DFT results

[DFT (r2SCAN)] Ti2V2CN (space group No. 6): mean atomic volume = 11.6 Å3/atom
[SOGGA11] AlZnRh2 (space group No. 225), uniaxial strain ε = -1% along [001]: mean atomic volume = 13.6 Å3/atom
[GFN1-xTB (tight binding)] Ge9Si (space group R3m): mean atomic volume = 24.1 Å3/atom
[rev-vdW-DF2] Zr2CN (space group No. 156): mean atomic volume = 12.5 Å3/atom
[HISS] WV (space group No. 227): mean atomic volume = 14.3 Å3/atom
[hybrid DFT (HSE06)] ordered In0.5Al0.5Sb (space group No. 160), uniaxial strain ε = +1.6% along [11-20]: mean atomic volume = 32.4 Å3/atom
[hybrid DFT (HSE06)] Ga2Ru (space group No. 70), +1% biaxial strain parallel to (100): mean atomic volume = 14.1 Å3/atom
[hybrid DFT (HSE06)] KBrF2 (space group C2/m): mean atomic volume = 24.5 Å3/atom